Computed values

Y₃ScS₆ [No. 148]
functional: r²SCAN
formation energy: -2.3 eV per atom

Ti4Cu2N [Fd-3m]
functional: r²SCAN
formation energy: -0.7 eV per atom

La₂Ir₃Sn [No. 166]
functional: r²SCAN
formation energy: -0.7 eV per atom

LaIn₃ [No. 139]
functional: r²SCAN
formation energy: -0.5 eV per atom
experiment: LaIn3 (AuCu3 type, Pm-3m): formation enthalpy -209 kJ/mol (298 K, calorimetry)

CaInVF₆ [No. 149]
functional: r²SCAN+U
formation energy: -3.2 eV per atom

VMoRh₂ [No. 123]
functional: r²SCAN
formation energy: -0.3 eV per atom

FrIrO3 [P63/mmc]
functional: r²SCAN
formation energy: -1.1 eV per atom

Np(BF4)3 [P63/m]
functional: r²SCAN+U
formation energy: -3.4 eV per atom

Hf₃Ru₄Zn [No. 123]
functional: r²SCAN
formation energy: -0.7 eV per atom

ScZr2TaC4 [P2/m]
functional: r²SCAN
formation energy: -0.9 eV per atom

La2ZrSe5 [Pnma]
functional: r²SCAN+rVV10
formation energy: -2.1 eV per atom

Tl₂MnGaO₆ [No. 1]
functional: r²SCAN
formation energy: -1.4 eV per atom

YGeSb [Cmcm]
functional: r²SCAN
formation energy: -0.8 eV per atom

CaInSb [No. 139]
functional: r²SCAN+rVV10
formation energy: -0.7 eV per atom

Sc₃Zn₈Al [No. 160]
functional: r²SCAN
formation energy: -0.3 eV per atom

Nb2PtZn3 [P63/mmc]
functional: r²SCAN
formation energy: -0.4 eV per atom

tantalum orthoborate [No. 141]
functional: r²SCAN
formation energy: -2.9 eV per atom

Pr₂₁Fe₈C₁₂Bi₇ [No. 225]
functional: r²SCAN
formation energy: -0.6 eV per atom

BaSr₂Pd [No. 63]
functional: r²SCAN+rVV10
formation energy: -0.3 eV per atom

WRhPdPt [No. 99]
functional: r²SCAN
formation energy: -0.2 eV per atom

Sr₂LaZn [No. 99]
functional: r²SCAN
formation energy: -0.1 eV per atom

TaFePt₂ [No. 123]
functional: r²SCAN
formation energy: -0.5 eV per atom

RhIn₈Bi₂ [No. 8]
functional: r²SCAN
formation energy: -0.1 eV per atom

Tl4CaU3O12 [Im-3m]
functional: r²SCAN
formation energy: -2.6 eV per atom